First-principles data

| Formula | Symmetry | Case | Theory | Result |
|---|---|---|---|---|
| Sc₆Ga₂O | No. 225 | neutral antisite Sc on the Ga sublattice, 36-atom simulation cell | DFT-PBEsol | density of states within about 0.4 eV of the Fermi level 0.941 states/eV per atom |
| W₅MoN₆ | No. 156 | Ta-for-W substitution (site 5 of 5), 1 of 20 replaced | AM05 | density of states within about 0.4 eV of the Fermi level 0.670 states/eV per atom |
| V₆RhGa | No. 200 | neutral Rh vacancy, 32-atom simulation cell | DFT-PBEsol | density of states within about 0.4 eV of the Fermi level 1.181 states/eV per atom |
| L12-ordered Fe₃Pt | - | Co-for-Pt substitution, 1 of 8 replaced | HSE12s | density of states within about 0.4 eV of the Fermi level 0.381 states/eV per atom; spin polarisation near the Fermi level -42.84 %; net spin moment of the cell 81.12 μB; largest spin moment on one atom 3.429 μB |
| hexagonal Ti₅Si₃ | - | Nb-for-Ti substitution (8-fold site), 1 of 30 replaced | DFT-PBEsol | density of states within about 0.4 eV of the Fermi level 0.689 states/eV per atom |
| Au₈Ag₃Ga₂ | No. 65 | neutral Ag vacancy (10-fold site), 26-atom simulation cell | DFT-r2SCAN | density of states within about 0.4 eV of the Fermi level 0.289 states/eV per atom |
| Ta₂Ni₃Zn | No. 194 | vanadium-for-Ta substitution, 1 of 12 replaced | DFT-HSE06 | density of states within about 0.4 eV of the Fermi level 0.529 states/eV per atom; spin polarisation near the Fermi level 5.89 %; net spin moment of the cell 23.05 μB; largest spin moment on one atom 2.329 μB |
| Nb₃Ge₂ | No. 127 | - | DFT-PBEsol | density of states within about 0.4 eV of the Fermi level 0.576 states/eV per atom |